ZrSc in No. 227 by r2SCAN+rVV10 => magnetization M 0.0 μB per atom
PbTa2Te4 in R-3m by r2SCAN+rVV10 => magnetization M 0.0 μB per atom
PtS2 in P-3m1 by HSE06+D3 => magnetization M 0.0 μB per atom
Be2Tc in No. 189 by r2SCAN => magnetization M 0.4 μB per atom
LiSbS2 in No. 92 by r2SCAN+rVV10 => magnetization M 0.0 μB per atom
Zr2PbBaO6 in No. 146 by HSE06 => magnetization M 0.0 μB per atom
AuK2H2 in No. 139 by r2SCAN+rVV10 => magnetization M 0.0 μB per atom
Nd3B2N4 in Immm by r2SCAN (remark: 4f moments left out) => magnetization M 0.0 μB per atom
SnBeF4 in No. 60 by r2SCAN+rVV10 => magnetization M 0.0 μB per atom
Zr2HgN2Se2 in No. 164 by r2SCAN => magnetization M 0.0 μB per atom
Ba4SbTe2F7 in No. 160 by HSE06+D3 => magnetization M 0.0 μB per atom
PaYBa2O6 in No. 148 by r2SCAN+rVV10 => magnetization M 0.0 μB per atom